Computed values

When Sn on Hf's site next to a vacancy of O in monoclinic HfO2 (space group P21/c) (on the O site with 3 Hf neighbours at a mean 2.08 Å, net spin 0 μB at charge +2 and 1 μB at charge +1, in a metastable form at charge +1) is calculated with HISS (remark: one charge is never the lowest (negative U); such values missed their lab check), the reorganization energy in charge state +2, from the optimized geometry of charge state +1 is 1.78 eV, the SHR in charge state +2, from the geometry of charge state +1 is 55, the energy of the effective phonon mode at charge +2, 1D configuration coordinate for the +2/+1 transition is 29 meV, the reorganization energy in charge state +1, from the optimized geometry of charge state +2 is 1.62 eV, the SHR in charge state +1, from the geometry of charge state +2 is 49 and the energy of the effective phonon mode at charge +1, 1D configuration coordinate for the +2/+1 transition is 29 meV.